Simulation summary

When the magnesium osmium phosphide Mg3Os2P2 (Cmcm, No. 63) is calculated with r²SCAN, the net moment is 0.00 μB/atom.
When Sc2Zr2O7 (C2/m) is calculated with r²SCAN, the net moment is 0.00 μB/atom.
We ran r2SCAN+rVV10 on CdIn2GeN4 (I-42m) and found that its net moment is 0.00 μB/atom.
We ran PBEsol on Sr2ZnS3 (Pnma) and found that its net moment is 0.00 μB/atom.